First-principles data

Formula; Space group; Method; ΔE_f [eV atom⁻¹]
hexagonal CaTiSe3; P63/mmc, No. 194; r2SCAN+rVV10; -1.43
hexagonal ScCuIn; P-6m2, No. 187; DFT-r2SCAN; -0.36
triclinic Ca3C3Se; P1, No. 1; DFT-r2SCAN; -0.76
orthorhombic SrCoIn4; Pmma, No. 51; DFT-r2SCAN; -0.26
cubic Ba2Sr6RhPt; Fm-3m, No. 225; DFT-r2SCAN; -0.28
orthorhombic CuAuZn2; Pmmn, No. 59; DFT-r2SCAN; -0.17
hexagonal LaRh3Si2; P6/mmm, No. 191; DFT-r2SCAN; -1.07
orthorhombic Dy2OsB6; Pbam, No. 55; DFT-r2SCAN; -0.74
rhombohedral K3LiZr3S8; R-3m, No. 166; DFT-r2SCAN; -1.73
monoclinic C14H17FN2O2S; P21, No. 4; r2SCAN+rVV10; -0.18
Mo2RhPd; P4/mmm; DFT-r2SCAN; -0.07
LaMg2Ag2; I4/mmm; DFT-r2SCAN; -0.23
FrK2Br3; P-3m1; r2SCAN+rVV10; -1.96
orthorhombic V3Rh5; Cmmm, No. 65; DFT-r2SCAN; -0.41
tetragonal ZrRuAu2; P4/mmm, No. 123; DFT-r2SCAN; -0.42
trigonal NaScPuCl6; P-31c, No. 163; r2SCAN+U; -2.31